DFT results

| Compound | Space group | System | Method | Strain energy per atom [meV/atom] | Direction-averaged in-plane stress σip (positive for tension) [GPa] |
|---|---|---|---|---|---|
| gallium antimonide (GaSb) | - | +1% biaxial strain in the (001) plane | DFT-r2SCAN | 1.647 | 0.898 |
| cubic sodium selenoantimonate | - | +1.5% biaxial strain in the (001) plane | PET-OMat-S (machine-learned potential) | 1.137 | 0.449 |
| ScInN2 | P4/mmm | -2% biaxial strain in the (001) plane | DFT-PBEsol | 12.12 | -8.380 |
| gallium arsenide (GaAs) | - | -2% biaxial strain in the (001) plane | GFN1-xTB (tight binding) | 5.243 | -1.802 |